Formula & System & Method & Remark & Energy of the +2/+1 transition level relative to the valence-band edge of ZnO [eV] & Depth of the (+2/+1) level below the ZnO conduction band minimum [eV] & +2/+1 CTL referenced to the VBM of amorphous Al2O3 [eV] & Thermodynamic transition level (+2/+1), energy below the conduction band minimum of amorphous Al2O3 [eV] & Energy of the +1/0 transition level relative to the valence-band edge of ZnO [eV] & Depth of the (+1/0) level below the ZnO conduction band minimum [eV] \\
\hline
oxygen vacancy (V_O) close to the interface of ZnO(11-20) with amorphous Al2O3 & 3.8 Å from interface 1 on the ZnO side, site with 4 Zn neighbors & HSE & one site in one model; a metastable level; this method missed its lab check & 2.05 & 0.47 & 1.80 & 3.63 & 1.39 & 1.14 \\